First-principles data

Q: What does r²SCAN+U give for lammerite (Cu3(AsO4)2) in P21/c (remark: the magnetic order is undecided)?
A: The maximum atomic magnetic moment μ_max is 0.73 μ_B, the μ0M is 0.08 T and the energy gain of the FM state over the most stable alternative spin configuration is -12 meV per magnetic atom.

Q: What does r²SCAN+rVV10 give for the cesium monoantimonide (10-2) surface in P21/c, monoclinic?
A: The surface energy is 0.24 J/m^2.

Q: What does HSE give for CaTe4Y2 in P2/m, monoclinic?
A: The theoretical min. direct gap is 1.22 eV and the theoretical Eg^SOC is 0.91 eV.

Q: What does r²SCAN+rVV10 give for CCu2Se3 in Cmc21, orthorhombic?
A: The E_f is 0.25 eV per atom.

Task: estimate the r²SCAN result for iron(II) sulfide in Fmmm, orthorhombic.
Answer: shear modulus μ 18 GPa and Young's modulus 48 GPa

Task: estimate the r²SCAN result for B2La in P6/mmm, hexagonal.
Answer: net magnetic moment μ 0.00 μ_B/atom

Task: estimate the r²SCAN result for C2TaTi in R-3m, rhombohedral.
Answer: density 9.86 g/cm^3, E_compound − E_competing phases 10 meV per atom, cohesive energy Ec 7.86 eV per atom and Fermi-level density of states 0.28 per eV per atom

Q: What does r²SCAN+rVV10 give for boron subarsenide (B6As)?
A: The average volume per atom is 9.2 A^3/atom.